GeIr₂O₆ in #113 | r²SCAN | volume: 10.2 Å³/atom
CaCuAs in #129 | HSE | calculated band gap: 0.38 eV